DFT results

| Compound | Space group | Functional | Remark | Highest zone-center phonon [cm-1] |
|---|---|---|---|---|
| InGa3N4 | Amm2 | PBEsol | without LO-TO splitting | 668 |